Q: What does mBJ give for a neutral missing germanium atom in rutile GeO$_{2}$ (24-atom cell)?
A: The net spin magnetisation per cell is 4 Bohr magnetons and the largest single-site spin moment (m$_{max}$) is 0.644 Bohr magnetons.

Task: estimate the PET-OMAD-S (machine-learned potential) result for Ca$_{2}$NH in #164.
Answer: E$_{form}$ -0.82 eV atom⁻¹